α-cristobalite SiO2(101) with 4.9 single silanols per nm², band of the bend of CH bonded to two C and Ir (the 4th highest in wavenumber of 8 such; one mode per cell) at the reacting site after the step O-H* + Ir(EtCp)(cod) → O-Ir(cod)* + EtCpH (cod = 1,5-cyclooctadiene), 1.6 nm² cell
functional: rev-vdW-DF2
remark: such values missed their lab check in r2SCAN+rVV10; the product may have lower forms
harmonic vibrational frequency: 1000 cm^-1

hydroxylated (-111) surface of monoclinic HfO2 with 2.3 terminal OH/nm² and 2.3 bridging OH/nm², band of the antisymmetric C-H stretch of CH2 bonded to two C (mixed with the antisymmetric C-H stretch of CH2 bonded to C and Si; one mode per cell) at the reacting site after the step O-H* + Si(nPr)Cl3 → O-Si(nPr)Cl2* + HCl, 1.3 nm² cell
functional: rev-vdW-DF2
remark: the product may have lower forms
average interatomic distance in the bonds that stretch: 1.104 Å